Simulation summary

| compound | case | theory | average distance between the defect P atom and 3 neighboring Ga atoms [angstrom] | net spin magnetic moment [Bohr magnetons] |
|---|---|---|---|---|
| beta-gallia | P incorporated on the O sublattice, -1 charge state, 3-fold coordinated O site, Cs symmetry | DFT (r2SCAN) | 2.237 | 0 |